Simulation summary

We ran HSE06+D3(BJ) on GaAlNBi [Pmn21] and found that its calculated E_gap is 0.00 eV.
We ran mBEEF on Ba2FeNbO6 [P4/mmm] (P4/mmm order with 33% unlike pairs) and found that its calculated E_gap is 0.00 eV.